| Formula | Case | Theory | Remark | Result |
|---|---|---|---|---|
| Ruddlesden-Popper-type Sr5Ti4O13 | (001) film clamped to the lattice of SrVO3, space group Ccce | r2SCAN+rVV10 | not checked against measurements | effective co-ordination number of titanium 5.9; largest deviation of Ti from its ideal lattice site 0.05 Å; largest deviation of O from its ideal lattice site 0.24 Å |
| the reaction O2* → 2 O* on Ir(111) precovered with 1.2 (EtCp) per nm² | 1.61 nm² cell | RPBE//rev-vdW-DF2 | not checked against measurements | energy of reaction with all species adsorbed separately -2.00 eV |
| dissociation of adsorbed PH3 into adsorbed PH2 and an adsorbed H atom on Si-terminated PtSi(011) (axes b < a < c) | - | RPBE//rev-vdW-DF2 | not checked against measurements | energy of reaction with all species adsorbed separately -0.96 eV |
| amorphous HfO2 surface bearing 6.7 OH groups per nm² | reaction MoO2Cl2 → MoO2Cl* + Cl* at a full inhibitor layer of aniline (bound by aniline + OH* → C6H6N* + H2O; 4.2 per nm²), 1.19 nm² supercell, gas pressure 10 Pa | transition-state theory on HSE06-D3(BJ)//r2SCAN+rVV10 | not checked against measurements; an unconfirmed saddle; one patch of a glass that a learned potential made; with estimated vibrations | log10 of the forward rate constant from the adsorbed state (s⁻¹) at 400 °C 2.0 |
| Co at the Σ5 (210)[001] symmetric tilt grain boundary of Rh (fcc) | solute in place of Rh, solute density per area 6.19 nm⁻² | LDA + Landauer transport | the same calculation in r2SCAN missed its lab check on pure metals' clean boundaries; what a magnetic solute adds depends strongly on the functional; may not be converged | RA_↑ 0.918 fΩ m²; RA_↓ 0.909 fΩ m² |
| w-AlN | germanium replacing aluminum, charge -1, atom: Ge with 3 N at 2.02 Å, part of the defect | r2SCAN ΔSCF | such values missed their lab check | Ge 2p core-level binding energy shift relative to substitutional Ge on the Al site in charge state +1 -2.61 eV; initial-state Ge 2p binding-energy shift with respect to the Ge_Al defect with charge +1 -2.41 eV; core-hole screening contribution to the Ge 2p binding-energy shift with respect to substitutional Ge_Al with charge +1 -0.20 eV |
| the gas-phase reaction Ru(C6H6) + Si(OH)3(Si(OH)3) → Ru(Si(OH)3)2(C6H6) | second reactant: a molecular model of an oxygen vacancy, which is an Si-Si bond; surface modeled: silica | PW6B95-D3(BJ)//ωB97X-D3(BJ) (ωB97X-V for some structures) | not checked against measurements; the new group bends back onto the metal, which a surface may not allow | enthalpy of reaction at 298 K -279.4 kJ/mol |
| Si_Ti substitutional defect at the (131) twin boundary in C54-type TiSi2 | one antisite atom per 0.73 nm², with a the shortest axis and c the longest | RPBE | not checked against measurements | E_seg at the most stable segregation site, relative to a substitutional site in bulk TiSi2 (negative if bound) -1.17 eV |
| yttrium-doped Hf0.5Zr0.5O2 in the polar Pca2_1 phase, Y on 12.5% of cation sites with compensating V_O on 3.12% of O sites | (111) film, εxx = εyy = -2%, single SQS cell (Hf14Zr14Y4O62) | DFT-LDA | not checked against measurements | tr(ε^S)/3 (static, relative) 23.5; out-of-plane static dielectric constant at fixed strain 24.1; direction-averaged optical permittivity 5.15; εa at fixed strain (static, long axis) 19.9; ε22^S (static) 23.7; εcc(0) at fixed strain, c being the polar axis 26.9 |
| Si–Si bond breaking by HF attack on Si(SiH3)2(OH)-SiH3 in water (cluster model for Si) | 1 further explicit water, etchant at 1 mol/L, associative path | LC-ωPBE-D3(BJ)/SMD//B3LYP-D4 | this method missed its lab check; no saddle was found, so a constrained structure stands in for it | free-energy change at 25 °C on going from the separated reactants to the second transition state (in which Si–Si breaks and H is transferred) 162.9 kJ/mol |
| InAs (F-43m) at a substitutional Ge doping level of 6.6×10²⁰ cm⁻³ (In-site dopant fraction x = 3.7%) | ordered doping with neutral centers, lattice parameters constrained to undoped r2SCAN+rVV10 values, excluding spin-orbit coupling | r²SCAN | not checked against measurements; the sampled k-points may miss some valleys | Fermi level referenced to the CBM in the charged, jellium-compensated undoped cell with as many conduction electrons 1.343 eV |
| gas-phase reaction HfCpCl3 + SiH(NH2)3 → HfHCpCl2 + SiCl(NH2)3 | second reactant: a molecular model of a hydride on nitride; surface modeled: silicon nitride | ωB97M-V//ωB97X-D3(BJ) | not checked against measurements | enthalpy of reaction at 298 K 70.7 kJ/mol; molar Gibbs energy change on reaction at 100 °C and a pressure of 1 bar 72.1 kJ/mol; molar Gibbs energy change on reaction at 200 °C and a pressure of 1 bar 72.3 kJ/mol; molar Gibbs energy change on reaction at 300 °C and a pressure of 1 bar 72.4 kJ/mol; molar Gibbs energy change on reaction at 400 °C and a pressure of 1 bar 72.5 kJ/mol |